Simulation summary

Cs4Rb2SbP (space group No. 187), on the lattice of Cs4K2SbP by DFT-PBEsol -> G_VRH 5.59 GPa, Young's modulus (Voigt–Reuss–Hill average) 14.76 GPa, elastic stiffness c11 23.47 GPa, elastic stiffness c12 14.09 GPa, elastic stiffness c13 6.39 GPa, elastic stiffness c33 22.90 GPa